Calculated properties

Task: estimate the LAK with a full core hole on r²SCAN geometries result for an O atom (of a hydroxyl; neighbours Ga at 1.94 Å (which has 4 O), In at 2.29 Å (5 O), In at 2.35 Å (6 O); H at 0.978 Å; 0.98 Å from the defect) at interstitial H (charge +1; as a hydroxyl; nearest metals Ga at 2.4 Å, In at 2.6 Å, In at 2.7 Å, In at 3.4 Å and In at 3.6 Å) in amorphous In-Ga-O with In:Ga = 3:1 (remark: such values missed their lab check; a learned potential made the glass).
Answer: O K-edge absorption onset shift relative to the same atom without the defect 2.00 eV and O K-edge absorption centroid shift relative to the same atom without the defect 0.84 eV

Q: What does HSE06 on r²SCAN geometries give for a Zn atom (bonded to 4 O at 1.92 to 1.98 Å) in amorphous Ga-Zn-O with Ga:Zn = 1:5 (defect-free, quenched sample 7) (remark: such values missed their lab check; a learned potential made the glass)?
A: The ⁶⁷Zn quadrupole coupling C_Q (eQV_zz/h) is -16.4 MHz.

Q: What does binary-encounter-Bethe (BEB) theory on Hartree-Fock orbitals with an ωB97M-V threshold give for gaseous SbF5 (name: antimony pentafluoride) (remark: not checked against measurements; its ionization threshold is unsure)?
A: The total electron-impact ionization cross section Q_ion(20 eV) is 0.386 Å².

Task: estimate the DFT-r2SCAN result for a Si DB (O_3 back-bonds) with added F, SiO₂/Si(110) interface model 2 (3.5 Å into the amorphous SiO2 from interface 1) (remark: one site in one model; shallow levels aren't counted; a lower structure may be missing).
Answer: stable defect charge state q from VBM to CBM of Si 0.00 e

Task: estimate the PBE0-D3(BJ)//ωB97X-D3(BJ) result for the pre-reactive complex for the protonolysis reaction NiCl₂ + CH₃SH → Ni(CH₃S)Cl + HCl in the gas phase (triplet) (remark: not checked against measurements).
Answer: relative enthalpy at 298 K (vs. separated reactants) -98.1 kJ/mol

Q: What does PBE0-D3(BJ)//ωB97X-D3(BJ) give for the formation of Nb(CH₂)(CH₃)₂Cl₂ and CH₄ from Nb(CH₃)₃Cl₂ and CH₃ via gas-phase abstraction (remark: the same calculation in ωB97M-V missed its lab check on transition metals' reaction enthalpies; a species has a lower, rearranged form)?
A: The H(products) − H(reactants) at 298 K is -35.3 kJ/mol.

Q: What does HSE06 ΔSCF on r²SCAN+rVV10 geometries give for a surface Ge atom (bonded to H and 2 Ge, and to O of the adsorbate; 1.5 Å below the adsorbate-free surface's top heavy atom) beside reacted O2 (inserted into a surface Ge-Ge bond) on (OH + H)/Ge(100)-(2×1) (one pair per dimer, all OH on one side of the row) (coverage 0.78 per nm²) (remark: a 3p hole stands in for the 3d one; other products may be lower)?
A: The EB(Ge 3d5/2) (adsorbate-free surface E_vac = 0, calibrated to one experimental line) is 34.59 eV and the Ge 3d5/2 CLS relative to the substrate component is 0.64 eV.

Q: What does PBEsol ΔSCF on r²SCAN geometries give for Al on Ga's site next to F on N's site in wurtzite GaN [P63mc] (charge 0, atom: N with 1 Al at 1.85 Å and 3 Ga at 1.95 to 1.97 Å, 1.9 Å from the defect) (remark: such values missed their lab check)?
A: The N 1s core-level shift relative to the perfect crystal is 0.03 eV.